DFT results

reaction NiCp2* + H* → Ni(Cp)* + CpH* on Al-terminated Ni2Al3(10-11)
functional: rev-vdW-DF2
remark: this method puts whole depositions too far uphill
reaction energy for separately adsorbed reactants and products: -3.02 eV

otherwise H-saturated Ge(001)(2×1), reaction GeCl3* + H* → GeCl2* + HCl(g) (elimination from an adsorbed fragment; the group's Cl leaves with the other site's H) at neighbouring atoms of two dimers in one row (Ge-GeCl3 and Ge-H), 2.56 nm² supercell
functional: rev-vdW-DF2//r2SCAN+rVV10
remark: not checked against measurements; the path's product lies well above the lowest
overall reaction energy, products separated: 1.91 eV
reaction energy to the adsorbed products, before desorption: 1.71 eV
E$_{des}$ of the gaseous product: 0.19 eV

CH$_3$OH* → CH$_2$OH* + H* on Ru(0001) precovered with 2.9 PF$_3$/nm², supercell area of 1.02 nm²
functional: optB88-vdW//rev-vdW-DF2
remark: not checked against measurements
reaction energy for separately adsorbed reactants and products: 0.04 eV

bond scission of adsorbed CH$_2$C(O)CHC(O)O that gives CHC(O)CHC(O)O* and H* on rhodium (100)
functional: optB88-vdW//rev-vdW-DF2
remark: not checked against measurements
reaction energy for separately adsorbed reactants and products: 0.35 eV

bond scission of adsorbed CH$_2$NH$_2$ that gives CHNH$_2$* and H* on platinum (111)
functional: optB88-vdW//rev-vdW-DF2
remark: not checked against measurements
reaction energy for separately adsorbed reactants and products: 0.15 eV

amorphous InGaZnO$_4$ with 6.9 OH groups per square nanometer, reaction O-SiH2Cl* + H2O → O-SiH2(OH)* + HCl (co-reactant's ligand exchange; following O-H* + SiH2Cl2 → O-SiH2Cl* + HCl; the grafted Si is bonded to one O of the surface), 1.16 nm² supercell
functional: HSE06-D3(BJ)//r2SCAN+rVV10
remark: not checked against measurements; one patch of a glass that a learned potential made; other bonds change too
reaction energy from separated reactants to separated products: 0.04 eV
product-complex energy relative to the separated reactants (products adsorbed, not yet desorbed): -0.16 eV
E$_{des}$ of the gaseous product: 0.20 eV

SiH$_2$I$_2$* → SiH$_2$I* + I* on tetragonal MoSi$_2$(112), Si-terminated, 4.0 N(CH$_3$)$_2$ nm⁻² precoverage, supercell area of 1.24 nm²
functional: RPBE//rev-vdW-DF2
remark: not checked against measurements
reaction energy for separately adsorbed reactants and products: 0.36 eV

SiHCl$_3$* dissociation to SiHCl$_2$* + Cl* over Si-precovered, Si-terminated TaSi$_2$(10$\bar{1}$2) (11.8 adatoms/nm²), supercell area of 1.53 nm²
functional: RPBE//rev-vdW-DF2
remark: not checked against measurements
reaction energy for separately adsorbed reactants and products: -1.22 eV